Simulation summary

Tl2GeSe3 (P-1), +1.5% biaxial strain in the (001) plane
functional: PET-MAD-S 1.6 (machine-learned potential)
volume: 31.0 Å³/atom